amorphous InGaZnO4 of low density (5.53 g/cm³), O atom (neighbours Zn at 1.88 Å (which has 2 O), Zn at 1.89 Å (4 O), In at 2.14 Å (5 O); 3.3 Å from the defect) at an O vacancy (charge 0; the missing O was bonded to 2 In, 1 Ga and 1 Zn; nearest metals Zn at 1.5 Å, Ga at 1.6 Å, In at 2.3 Å, In at 2.6 Å and Zn at 3.8 Å) by r2SCAN with half a core hole (remark: such values missed their lab check; a learned potential made the glass) => ΔE$_{onset}$ (O K-edge XAS, relative to the same atom without the defect) -0.27 eV, O K-edge XANES centroid shift (same atom, with defect minus without) -0.07 eV
Q³ α-cristobalite SiO$_2$(101) surface (4.9 SiOH nm⁻²), band of the O-H stretch of hydrogen-bonded OH bonded to Si (the lower in wavenumber of 2 such; one mode per cell) at the reacting site after the step O-H* + SiPh(OMe)3 → O-SiPh(OMe)2* + MeOH, A$_{cell}$ = 1.6 nm² by DFT (PBEsol) (remark: not checked against measurements; the product may have lower forms) => integrated IR absorption intensity per cell, polarised along the surface normal 360 km/mol
(110)-oriented RuAl with a clean surface, A = 1.00 nm² per surface cell by RPBE//r2SCAN+rVV10 (remark: r2SCAN+rVV10's magnetism here may be an artefact) => WF 4.58 eV
gaseous BMe3, name: trimethylborane by ωB97X-D3(BJ) => zero point energy (ZPE) 3.079 eV
amorphous indium gallium zinc oxide with an atomic ratio of In:Ga:Zn = 4:1:1, O atom (bonded to 4 In; 3.62 Å from the defect) at interstitial H (charge -1; as a hydroxyl; nearest metals Ga at 2.4 Å, In at 2.6 Å, In at 2.7 Å, In at 2.8 Å and In at 3.2 Å) by LAK on r2SCAN geometries (remark: such values missed their lab check; a learned potential made the glass; metals trap two of the electrons, and in HSE06 such forms are almost never as stable as charge +1; includes a lasting rearrangement of the glass) => ¹⁷O QCC (C_Q) -2.10 MHz
reaction Ru(tmm)* → Ru* + tmm* on Ru(10-15), tmm: trimethylenemethane by rev-vdW-DF2 (remark: this method missed its lab check; the saddle is mainly another motion than the bond's breaking) => barrier height from the adsorbed reactant to the transition state 0.39 eV
amorphous HfO$_2$ with 6.7 OH per 100 Å² of surface, H2O adsorbed on a full inhibitor layer of benzenethiol (bound by PhSH + OH* → C6H5S* + H2O; 4.2 per nm²), slab cell with a surface area of 1.19 nm² by ωB97M-V//r2SCAN+rVV10 (remark: r2SCAN+rVV10 missed its lab check on layers' densities and losses; one patch of a glass that a learned potential made) => adsorption energy of the intact molecule, negative when bound -1.14 eV
bare MgO(100), reaction Mg* + TiF4(g) → [1 Ti in Mg's place, with 2 F adsorbed]* + MgF2(g) at a top Mg atom (originally bonded to 5 O), 1.41 nm² cell by rev-vdW-DF2//r2SCAN+rVV10 (remark: not checked against measurements) => reaction energy of the conversion 0.97 eV
the reaction CHCC* → CH* + C2* on Al-terminated θ-CuAl2(001) by rev-vdW-DF2 (remark: not checked against measurements; the surface itself rearranges) => surface reaction energy ΔE, each adsorbate in its own cell -0.11 eV
isolated Ir adatom at an W-alloyed A-type step edge on Ir(111) (W in alternate edge sites) by r2SCAN+rVV10 (remark: the added element's arrangement is assumed) => E$_{step}$ − E$_{terrace}$ (adatom at the lower step edge) -1.951 eV
clean (110) surface of InP, reaction AsH3(g) → AsH2* + H* (dissociative adsorption; AsH2 goes to the In atom and H to the P atom) at two bonded surface atoms (bare In and bare P), lateral cell size 1.47 nm² by r2SCAN+rVV10 => outward dipole change Δμ per cell (TS − initial surface) 0.13 e Å, change in the cell's outward dipole (with the products adsorbed, from the surface before the step) -0.08 e Å
reaction of Si(NH$_2$)$_2$F-NH$_2$ (SiN cluster model) with liquid water to break the Si-N bond, associative pathway in pure water, 3 extra explicit H2O by DLPNO-CCSD(T)/CBS//B3LYP-D4 plus ωB97M-V/SMD solvation (remark: this method missed its lab check; ωB97M-V's Si-N barriers are far below those from measured etch rates) => largest free energy barrier at 25 °C measured from the reactants or any preceding minimum 76.4 kJ mol⁻¹, log10(k$_{Eyring}$/s⁻¹) per bond at 25 °C in pure water -0.6
gas-phase ligand exchange between SiH$_2$I$_2$ and Al(CH$_3$)$_3$ to form SiH$_2$ICH$_3$ and Al(CH$_3$)$_2$I by ωB97M-V//ωB97X-D3(BJ) (remark: not checked against measurements) => reaction enthalpy ΔH$_r$ (298 K) -90.8 kJ mol⁻¹, reaction Gibbs energy Δ$_r$G at 100 °C and 1 bar -93.8 kJ mol⁻¹, reaction Gibbs energy Δ$_r$G at 200 °C and 1 bar -95.0 kJ mol⁻¹, reaction Gibbs energy Δ$_r$G at 300 °C and 1 bar -96.2 kJ mol⁻¹, reaction Gibbs energy Δ$_r$G at 400 °C and 1 bar -97.5 kJ mol⁻¹
baddeleyite (ZrO$_2$), Si–H defect pair ($\mathrm{Si_{Zr}}$–$\mathrm{H_{i}}$), charge +1, atom: O with 1 H at 0.99 Å, 3 Zr at 2.19 to 2.32 Å and 1 O at 2.68 Å, 1.0 Å from the defect by PBEsol ΔSCF on r2SCAN geometries (remark: such values missed their lab check) => O 1s XPS chemical shift vs. the equivalent site in the defect-free crystal 1.31 eV, O 1s binding energy minus its site-averaged value in the defect-free lattice 1.53 eV
GaAl3P4 in P-43m, Er on Al's site, an ordered alloy by r2SCAN with HSE06 band edges => only stable charge state 0.00 e
gas-phase reaction MoO2Br2 + HOSiH2OSiH2OH → MoO(OSiH2OSiH2OH)(OH)Br2, path: proton relay through the neighboring OH; second reactant: a molecular model of a pair of neighbouring silanols; surface modeled: silica by transition-state theory with Eckart tunneling on ωB97M-V//ωB97X-D3(BJ) (remark: not checked against measurements; the direct proton transfer may be lower) => log10 of the high-pressure-limit rate constant (cm³ molecule⁻¹ s⁻¹) at 100 °C -23.5, log10 of the high-pressure-limit rate constant (cm³ molecule⁻¹ s⁻¹) at 200 °C -22.2, log10 of the high-pressure-limit rate constant (cm³ molecule⁻¹ s⁻¹) at 300 °C -21.4, log10 of the high-pressure-limit rate constant (cm³ molecule⁻¹ s⁻¹) at 400 °C -20.7
amorphous indium gallium zinc oxide with an atomic ratio of In:Ga:Zn = 1:2:1, O vacancy holding two H (charge +1; as H2; the missing O was bonded to 1 In, 1 Ga and 1 Zn; nearest metals Ga at 2.0 Å, Zn at 2.0 Å, In at 2.9 Å, Ga at 3.1 Å and Ga at 3.2 Å) by r2SCAN meta-GGA (remark: not checked against measurements; a learned potential made the glass; this form is never the stable one in HSE06) => rms EPR linewidth ΔB$_{rms}$ (whole pattern, In, Ga and H hyperfine structure) 82.4 mT, RMS field spread σ$_B$ of the whole In, Ga and H EPR hyperfine pattern about its center of gravity (largest single-nucleus contribution excluded) 12.8 mT, spin PR (fraction of the ~170-atom supercell) 0.032
antiparallel bilayer of PtS2 on H-MoTe2 sliding from AbA BaC to AbA CbA stacking, stacking listed bottom to top, anions in uppercase, layers strained to a common in-plane lattice constant by rev-vdW-DF2 (remark: not checked against measurements; sensitive to the choice of valence shells) => interlayer E$_b$ (AbA BaC) 21.75 meV/Å^2, sliding energy barrier from AbA BaC stacking 26.07 meV per unit cell, area-normalised barrier to interlayer sliding from AbA BaC stacking 2.410 meV/Å^2, sliding barrier (out of AbA CbA stacking) 17.31 meV per unit cell, maximum interlayer shear stress τ$_{max}$ (from AbA BaC stacking) 523 MPa
chlorine incorporated in place of oxygen in an amorphous oxide of In, Ga and Zn in the atomic ratio 5:1:6, n-type limit (E$_F$ at the CBM), ½Cl$_2$ and ½O$_2$ reservoirs, O site with pre-defect bonds to Zn of 1.91, 1.93, 1.94 and 1.98 Å by r2SCAN meta-GGA (remark: a learned potential made the glass; not checked against measurements; one site in one model) => charged-state formation energy (q = +1) 1.46 eV
free-standing (101) slab of polar orthorhombic (Pca21) Hf$_{0.5}$Zr$_{0.5}$O$_2$ with 8 cation layers, polar axis c, Hf and Zr in alternate planes, at +3% biaxial strain, with 1 × (OH⁻ added on the positive face and H⁺ added on the negative face) per 39 Å² cell by r2SCAN+rVV10 (remark: not checked against measurements) => total energy of the uncleaved crystal at matching strain relative to that of undeformed monoclinic bulk (space group P21/c) 102.6 meV per cation
Al(CH$_3$CH(CH$_2$)CH$_3$)I2 adsorbate on Al$_3$Ta(110) with Al termination by rev-vdW-DF2 => d(Al_ads–Ta_surf), shortest 2.79 angstrom, shortest Al-Al bond length at the adsorbate/surface interface 2.99 angstrom, d(I_ads–Al_surf), shortest 2.75 angstrom, Al-C bond length of the adsorbed species 2.00 angstrom, maximum C-C bond length within the adsorbate 1.54 angstrom, longest aluminum-iodine bond length in the adsorbate 2.87 angstrom
β-Si3N4(0001) with 6.0 NH2 and 6.0 NH per nm², reaction N-H* + ZrCl4 → N-ZrCl3* + HCl (first ligand exchange), 1.50 nm² cell by r2SCAN+rVV10 (remark: not checked against measurements; other bonds change too) => adsorption energy prior to reaction, negative for binding -1.54 eV
hydroxylated α-Al$_2$O$_3$(0001) surface (15.3 bridging OH nm⁻²), reaction O-H* + O-AlCl2* → (O)2AlCl* + HCl (later ligand exchange; following O-H* + AlCl3 → O-AlCl2* + HCl; the grafted Al is bonded to one O and two OH of the surface), lateral cell area of 1.37 nm² by ωB97M-V//r2SCAN+rVV10 (remark: r2SCAN+rVV10 missed its lab check on barriers; the saddle covers only part of the step) => E$_a$ 0.62 eV, reverse barrier from the adsorbed products 0.20 eV, ΔE‡_overall, largest rise from any state to a subsequent one, desorption step included 0.83 eV
Ag at the coincidence boundary between Cu (001) and TiN (001), substitutional on Cu (0.9 Å from the interface plane, one solute per 0.83 nm²), 13:9 commensurate cells, misorientation 33.7°, TiN strains 1.5% and 1.5% by r2SCAN meta-GGA (remark: not checked against measurements; an idealized interface, with no sites tried inside the TiN) => energy change on moving the solute from a substitutional site in bulk Cu to the segregation site -0.20 eV
(0001) face of 4H-SiC with a single hydrogen atom on every outermost silicon, RuO4 adsorbed, slab cell with a surface area of 0.98 nm² by rev-vdW-DF2//r2SCAN+rVV10 (remark: not checked against measurements; on the hexagonally stacked one of this polytype's two terraces) => adsorption energy of the intact molecule, negative when bound -0.24 eV
amorphous indium gallium zinc oxide with an atomic ratio of In:Ga:Zn = 1:3:6, Zn atom (neighbours O at 1.89, 1.90 and 1.98 Å; nearest metal Ga at 2.71 Å; 2.4 Å from the defect) at an O vacancy (charge +2; the missing O was bonded to 1 Ga and 3 Zn; nearest metals Zn at 1.9 Å, Zn at 2.4 Å, Ga at 2.8 Å, Zn at 3.0 Å and Zn at 3.1 Å) by HSE06 ΔSCF on r2SCAN geometries (remark: not checked against measurements; a learned potential made the glass; without the cell's charged background, about 0.2 eV higher per unit of positive charge) => Zn 2p core-level shift (CLS) from the mean Zn binding energy in the pristine film 0.56 eV
the reaction TiHI3* + H* → TiI3* + H2* on Al-terminated Al3Ti(110) by optB88-vdW//rev-vdW-DF2 (remark: this method puts whole depositions too far uphill) => surface reaction energy ΔE, each adsorbate in its own cell 0.51 eV
the reaction CHC(CH)OH* → CHCOH* + CH* on Ni(111) by harmonic transition-state theory on optB88-vdW//rev-vdW-DF2 (remark: the same calculation in rev-vdW-DF2 missed its lab check on barriers; the barrier may be too low, as DFT didn't follow the whole path) => log10 k$_{fwd}$ (s⁻¹) at 200 °C 4.4, log10 k$_{fwd}$ (s⁻¹) at 300 °C 5.9, log10 k$_{fwd}$ (s⁻¹) at 400 °C 6.9, common logarithm of the rate constant of the back reaction in s⁻¹ per site, at 300 °C and unit coverages 4.3
CH$_3$OH(a) → CH$_3$(a) + OH(a) at the Si-terminated TaSi$_2$(10$\bar{1}$2) surface by harmonic transition-state theory on optB88-vdW//rev-vdW-DF2 (remark: the same calculation in rev-vdW-DF2 missed its lab check on barriers; a structure isn't fully relaxed; a lower path, on which other bonds change too, may exist) => log10 k$_{fwd}$ (s⁻¹) at 200 °C 3.5, log10 k$_{fwd}$ (s⁻¹) at 300 °C 5.3, log10 k$_{fwd}$ (s⁻¹) at 400 °C 6.6, common logarithm of the rate constant of the back reaction in s⁻¹ per site, at 300 °C and unit coverages -9.1, log10 of the reactive sticking coefficient at 300 °C -6.1
polar orthorhombic (Pca21) Hf0.5Zr0.5O2 with Ga on 6.25% of the cation sites and compensating vacancies on 1.56% of the O sites, stress-free, one quasi-random Hf15Zr15Ga2O63 cell, uniform polarization reversal through the tetragonal structure by r2SCAN+rVV10 (remark: this method missed its lab check; the tetragonal structure is distorted; real films switch at far lower fields) => theoretical intrinsic coercivity from the steepest slope of the polarization-reversal path, forward 8.3 MV/cm, intrinsic coercive field from the maximum slope of the switching path, backward 4.9 MV/cm
non-crystalline In-Ga oxide of metal composition In:Ga = 3:1, In atom (bonded to 5 O; to 6 O without the defect; 2.41 Å from the defect) at an O vacancy holding one H (charge -1; as H on metal; the missing O was bonded to 2 In and 2 Ga; nearest metals Ga at 2.0 Å, In at 2.2 Å, In at 2.4 Å, Ga at 2.5 Å and Ga at 3.3 Å) by HSE06 on r2SCAN geometries (remark: such values missed their lab check, which had only other elements; a learned potential made the glass; it may ionize in a larger cell; metals trap two of the electrons, and in HSE06 such forms are almost never as stable as charge +1; includes a lasting rearrangement of the glass) => C_Q (e²qQ/h) of ¹¹⁵In 347 MHz
wurtzite-type GaN with scandium substituted on 33.3% of the cation sites, (0001) film, equibiaxial strain +2%, one SQS realization, cell contents Ga$_{32}$Sc$_{16}$N$_{48}$ by DFT-LDA (remark: not checked against measurements) => longitudinal wave velocity along the c axis at constant electric displacement 6.74 km/s